When MoCl5 adsorbed on a full inhibitor layer of (dimethylamino)dimethyl(3,3,3-trifluoropropyl)silane (bound by SiMe2(C2H4CF3)(NMe2) + H* → SiC5H10F3* + C2H7N; 2.1 per nm²) on OH-terminated amorphous SiO₂ (4.1 OH nm⁻²) (1.45 nm² cell) is calculated with optB88-vdW//r²SCAN+rVV10 (remark: not checked against measurements; one patch of a glass that a learned potential made; the slab has a lower form), the molecular adsorption energy (negative if bound) is -0.81 eV.
We ran transition-state theory on rev-vdW-DF2//r²SCAN+rVV10 on HfCl4 adsorbed on a full inhibitor layer of aniline (bound by aniline + OH* → C6H6N* + H2O; 4.2 per nm²), less one molecule per cell, on OH-terminated amorphous HfO₂ (6.7 OH nm⁻²) (1.19 nm² cell, gas at 10 Pa) (remark: not checked against measurements; it binds more strongly between the inhibitors; one patch of a glass that a learned potential made; rates may be too high at low temperature; with estimated vibrations) and found that its log10 θ_eq of the intact molecule at 250 °C, neglecting reactions is -8.7.
When the reaction Ru(tmm)(CO)3 → C7H5O3Ru* + H* (by C-H scission; Ru(tmm)(CO)3 = tricarbonyl(trimethylenemethane)ruthenium) at a full inhibitor layer of butylamine (bound by BuNH2 → C4H10N* + ½ H2; 2.5 per nm²) on clean Ru(0001) (1.57 nm² cell) is calculated with rev-vdW-DF2//r²SCAN+rVV10 (remark: not checked against measurements; the inhibitors move aside, over an unknown barrier), the reaction energy from the separated reactants to the adsorbed products is -0.39 eV.
When the reaction [C4H9S]* + WOCl4 → Cl* + [C4H9S]WOCl3 at a full inhibitor layer of butanethiol (bound by BuSH → C4H9S* + ½ H2; 6.1 per nm²), less one molecule per cell, on clean W(110) (1.48 nm² cell, gas at 10 Pa) is calculated with transition-state theory on optB88-vdW//r²SCAN+rVV10 (remark: not checked against measurements; from a constrained structure, not a true saddle; the adsorbed precursor is ionized, so this holds only at about one per cell; the reference layer relaxed to a lower form; the top may be a constrained point on the way into the layer; with estimated vibrations), the common logarithm of the forward reaction rate coefficient (per second, from the adsorbed state) at 400 °C is 5.9.
When the reaction Ru(chd)(CO)2* + H2 → Ru(chd)(CO)(H2)* + CO on hydroxylated monoclinic ZrO2(-111), with 4.5 bridging OH per nm², carrying the product of Ru(chd)(CO)3 → Ru(chd)(CO)2* + CO (1.33 nm² cell, gas at 10 Pa) is calculated with transition-state theory on HSE06-D3(BJ)//r²SCAN+rVV10 (remark: not checked against measurements), the common logarithm of the net per-site reaction rate in s⁻¹ at 150 °C, competition from other reactions ignored is -11.2, the common logarithm of the net per-site reaction rate in s⁻¹ at 250 °C, competition from other reactions ignored is -8.2, the common logarithm of the net per-site reaction rate in s⁻¹ at 350 °C, competition from other reactions ignored is -6.2 and the common logarithm of the net per-site reaction rate in s⁻¹ at 450 °C, competition from other reactions ignored is -4.7.
When the reaction Ru(cymene)(C6H7)* + H2 → RuH(C6H7)(cymene·H)* on Cu2O(100) with 5.6 bridging OH per nm² (a model of copper's native oxide), carrying the product of Ru(cymene)(chd) → C16H21Ru* + H* (by C-H scission, and then H2O leaves to the gas, taking the surface's OH with it) (1.43 nm² cell) is calculated with r²SCAN+rVV10 (remark: not checked against measurements; the precursor's own reaction is doubtful), the reaction energy from the separated reactants to the adsorbed products is 0.90 eV.
When the reaction Ru(PhEt)(Et-chd) → Ru(PhEt)* + Et-chd (with further changes of bonds; Ru(PhEt)(Et-chd) = (1-ethyl-1,4-cyclohexadiene)(ethylbenzene)ruthenium) on TiN(111), with a full layer of O in the places of the next N, and H on one O in three (0.93 nm² cell, gas at 10 Pa) is calculated with transition-state theory on optB88-vdW//r²SCAN+rVV10 (remark: r2SCAN+rVV10 missed its lab check on sticking probabilities; from a constrained structure, not a true saddle; with estimated vibrations), the base-10 logarithm of the reactive sticking coefficient, 250 °C is -6.6.
When tetrakis(dimethylamido)hafnium adsorbed on a full inhibitor layer of butyltrihydroxysilane (bound by Si(nBu)(OH)3 → SiC4H11O3* + ½ H2; 5.4 per nm²), less one molecule per cell, on clean Cu(111) (1.48 nm² cell, gas at 10 Pa) is calculated with transition-state theory on r²SCAN+rVV10 (remark: not checked against measurements; the reference layer relaxed to a lower form; with estimated vibrations), the log10 θ_eq of the intact molecule at 250 °C, neglecting reactions is -9.9.
We ran transition-state theory on optB88-vdW//r²SCAN+rVV10 on HfCl4 adsorbed on a full inhibitor layer of aniline (bound by aniline + OH* → C6H6N* + H2O; 3.3 per nm²), less one molecule per cell, on hydroxylated hexagonal La2O3(0001), with 10.0 OH per nm² (1.20 nm² cell, gas at 10 Pa) (remark: not checked against measurements; the slab has a lower form; the surface has many forms, and lower ones may exist; with estimated vibrations) and found that its log10 θ_eq of the intact molecule at 250 °C, neglecting reactions is 0.0.
When the reaction Mo(cht)(CO)2* + H2 → Mo(cht)(CO)(H2)* + CO on amorphous MoO3 with 4.1 OH per nm² (a model of molybdenum's native oxide), carrying the product of Mo(cht)(CO)3 → Mo(cht)(CO)2* + CO (1.46 nm² cell) is calculated with rev-vdW-DF2//r²SCAN+rVV10 (remark: not checked against measurements; from a constrained structure, not a true saddle; one patch of a glass that a learned potential made; the precursor's own reaction is doubtful), the apparent barrier (transition state vs. separated reactants) is 0.62 eV.
We ran optB88-vdW//r²SCAN+rVV10 on the reaction Hf(NMe2)4 → C8H23HfN4* + H* (by C-H scission, on the surface's metal atoms; Hf(NMe2)4 = tetrakis(dimethylamido)hafnium) at a full inhibitor layer of aniline (bound by aniline → C6H6N* + ½ H2; 3.9 per nm²) on Mo(110) with a (2×1) overlayer of 0.5 ML O in threefold hollow sites (1.82 nm² cell) (remark: not checked against measurements; the inhibitors move aside, over an unknown barrier) and found that its apparent barrier (transition state vs. separated reactants) is 0.58 eV, its E_a from the adsorbed state is 1.56 eV and its transition-state destabilization by the inhibitor (positive if raised), inhibited minus uninhibited surface at their respective best sites is 2.81 eV.
When HfCl4 adsorbed on a full inhibitor layer of phenol (bound by phenol → C6H5O* + H*; 1.7 per nm²), less one molecule per cell, on NH₂/NH-terminated amorphous Si₃N₄ (4.3 NH₂/nm², 4.3 NH/nm²) (1.16 nm² cell, gas at 10 Pa) is calculated with transition-state theory on r²SCAN+rVV10 (remark: not checked against measurements; one patch of a glass that a learned potential made; the slab has a lower form; with estimated vibrations), the log10 θ_eq of the intact molecule at 250 °C, neglecting reactions is 0.0.
We ran transition-state theory on HSE06-D3(BJ)//r²SCAN+rVV10 on HfCl4 adsorbed on a full inhibitor layer of (dimethylamino)trimethylsilane (bound by SiMe3(NMe2) → SiMe3(NMe2)*; 0.9 per nm²) on F-terminated amorphous Al₂O₃ (7.2 F nm⁻²) (1.11 nm² cell, gas at 10 Pa) (remark: not checked against measurements; one patch of a glass that a learned potential made; the slab has a lower form; with estimated vibrations) and found that its log10 θ_eq of the intact molecule at 250 °C, neglecting reactions is -0.2.
We ran transition-state theory on r²SCAN+rVV10 on the reaction MoCl5 → MoCl4* + Cl* at a full inhibitor layer of 3-hexyne (bound by hexyne + H* → C6H11*; 2.8 per nm²) on w-CoO(0001) with a bridging OH density of 5.7 × 10¹⁴ cm⁻² (Co native oxide model) (1.40 nm² cell, gas at 10 Pa) (remark: not checked against measurements; from a constrained structure, not a true saddle; its electronic state is in doubt; the adsorbed precursor is ionized, so this holds only at about one per cell; with estimated vibrations) and found that its k_B T² d ln k/dT for the reaction from the adsorbed state at 400 °C is 1.39 eV, its log₁₀ of the Arrhenius prefactor for the surface reaction starting from the adsorbed state, in s⁻¹, at 400 °C is 12.1, its common logarithm of the forward reaction rate coefficient (per second, from the adsorbed state) at 400 °C is 1.7 and its log10(forward TOF / s⁻¹) at 400 °C, without the back reaction is -3.3.
We ran optB88-vdW//r²SCAN+rVV10 on the reaction [C2H5O]* + HfCl4 → Cl* + [C2H5O]HfCl3 at a full inhibitor layer of ethanol (bound by EtOH → C2H5O* + ½ H2; 7.8 per nm²), less one molecule per cell, on bare cubic TaN(100), distorted (1.54 nm² cell) (remark: not checked against measurements; a higher saddle may lie on the way; an unconfirmed saddle; its electronic state is in doubt; the ideal slab's distortion is peculiar to this cell) and found that its apparent barrier (transition state vs. separated reactants) is 2.04 eV and its E_a from the adsorbed state is 2.54 eV.
We ran transition-state theory on optB88-vdW//r²SCAN+rVV10 on the reaction O-[C3H9Si]* + HfCl4 → O-HfCl3* + [C3H9Si]Cl at a full inhibitor layer of (dimethylamino)trimethylsilane (bound by SiMe3(NMe2) + H* → SiC3H9* + C2H7N; 2.8 per nm²), less one molecule per cell, on hydroxylated wurtzite ZnO(0001), with 5.6 bridging OH per nm² (1.44 nm² cell, gas at 10 Pa) (remark: not checked against measurements; an unconfirmed saddle; other bonds change too; the polar slab has an unscreened field; with estimated vibrations) and found that its common logarithm of the net per-site reaction rate in s⁻¹ at 150 °C, competition from other reactions ignored is -16.0, its common logarithm of the net per-site reaction rate in s⁻¹ at 250 °C, competition from other reactions ignored is -10.4 and its common logarithm of the net per-site reaction rate in s⁻¹ at 350 °C, competition from other reactions ignored is -6.7.